Simulation summary

G0W0@r2SCAN+U run on tetragonal Cr2CuO4 (No. 141), start: r²SCAN+U finished: band gap by G0W0 from r2SCAN+U = 1.51 eV, least direct gap within one spin by G0W0 from r2SCAN+U = 1.57 eV, splitting of the conduction edge between the spins by G0W0 from r2SCAN+U = 1.68 eV, splitting of the valence edge between the spins by G0W0 from r2SCAN+U = 1.42 eV